[DFT-r2SCAN] Pt2Ni2GeSi3 (space group Pm), +0.8% biaxial strain in the (001) plane: density of electronic states g(E) within roughly 0.2 eV on either side of the Fermi level = 0.217 states/eV per atom
[DFT-PBEsol] WN (space group P63/mmc): density of electronic states g(E) within roughly 0.2 eV on either side of the Fermi level = 0.308 states/eV per atom, energy relative to the P63mc phase = -0.21 meV per atom
[DFT-PBEsol] Cu2 Mn1 Sn1 (space group Cmcm), biaxially strained by -0.75% in the (100) plane: density of electronic states g(E) within roughly 0.2 eV on either side of the Fermi level = 0.502 states/eV per atom, DOS spin polarization near EF = -19.84 %, maximum spin magnetic moment on a single atom = 3.118 μB, energy difference ΔE with respect to the unstrained lattice = 1.196 meV per atom, half-trace of the in-plane stress tensor (compression negative) = -1.571 GPa [expt.: unstrained Cu2 Mn1 Sn1 (Heusler, Fm-3m): ordered moment 4.1 μB (for Mn)]
[PW91] Al1 Cu1 N2 Rb1 (space group P-4m2), biaxially strained by +0.5% in the (001) plane (remark: doubtful: the run may have ended in a false, metastable or unconverged electronic or spin state): density of electronic states g(E) within roughly 0.2 eV on either side of the Fermi level = 0.675 states/eV per atom, maximum spin magnetic moment on a single atom = 0.000 μB